Computed values

We ran HSE06 on bcc SF6 in Im-3m and found that its calculated direct gap E_g^dir is 9.08 eV. When 2H-LiTaS2 in P6_3/mmc is calculated with HSE06, the calculated direct gap E_g^dir is 2.13 eV.